Computed values

Task: estimate the r2SCAN meta-GGA result for La2Rh3Zn intermetallic [P63/mmc].
Answer: heat of formation -0.70 eV/atom